First-principles data

Calculations on a surface Co atom (bonded to H and 9 Co; level with the adsorbate-free surface's top heavy atom; one of 2 alike) beside reacted B2H6 (split into B2H5 (on Co) and H (on Co)) on bare (0001)-oriented cobalt surface (surface concentration Γ = 1.19 nm⁻²) with r2SCAN+rVV10 (remark: other products may be lower) yield a bonded Co–H distance of 1.71 Å, a minimum Co–Co bond length of 2.38 Å and an upper end of the Co–Co bond-length range of 2.48 Å.

With r2SCAN+rVV10, we obtain for a surface Co atom (bonded to 2 H and 7 Si; 0.3 Å below the adsorbate-free surface's top heavy atom) beside reacted H2 (split into 2 × H (on Co and Si)) on bare CoSi2(111), ending in a Si-Co-Si trilayer (coverage 0.91 per nm²) (remark: other products may be lower) a bonded Co–H distance of 1.57 Å, a shortest Co-Si bond distance of 2.28 Å and a longest Co-Si bond distance of 2.53 Å.